Computed values

r²SCAN gives a (321)-oriented surface of Sn13Ga10Sr4 [#217] a surface energy γ of 0.59 J/m2. r²SCAN gives the (010) surface of CoGaAl2 [Cmcm] a surface energy γ of 1.27 J/m2. r²SCAN predicts that a (111)-oriented surface of NiRe3 [#221] (no spin) has a surface energy γ of 2.68 J/m2. r²SCAN gives the (110) surface of Lu5Zr3Co16 [P-43m] a surface energy γ of 2.10 J/m2.